Calculated properties

* hydroxylated α-Al$_2$O$_3$(0001) surface bearing 15.3 bridging OH per nm², reaction O-AlH2(NMe3)* + H2O → O-AlH(OH)(NMe3)* + H2 (co-reactant's ligand exchange; following O-H* + AlH3(NMe3) → O-AlH2(NMe3)* + H2; the grafted Al is bonded to one O and one OH of the surface), 1.37 nm² surface cell: rev-vdW-DF2//r²SCAN+rVV10 (remark: r2SCAN+rVV10 missed its lab check on barriers) barrier height ΔE‡ referenced to the adsorbed reactant state 0.42 eV, transition-state energy relative to the separated reactants -0.23 eV, back-reaction barrier from the surface-bound products 1.08 eV